DFT results

According to r²SCAN, CaLaPd10 (space group Pmmm) (remark: metallic, and in good metals electrons carry most of the heat) has a Pugh ratio (K/G) of 2.68, a longitudinal speed of sound of 4.60 km s⁻¹, a sound velocity vT (shear mode) of 2.30 km s⁻¹, an average speed of sound of 2.57 km s⁻¹, a Debye temperature θD of 292 K and a minimum lattice thermal conductivity of 0.74 W/m-K.

At the r²SCAN level, CoNi2PtN (space group P4/mmm) (remark: metallic, and in good metals electrons carry most of the heat) shows a Pugh ratio (K/G) of 2.63, a longitudinal speed of sound of 5.49 km s⁻¹, a sound velocity vT (shear mode) of 2.76 km s⁻¹, an average speed of sound of 3.10 km s⁻¹, a Debye temperature θD of 417 K and a minimum lattice thermal conductivity of 1.3 W/m-K.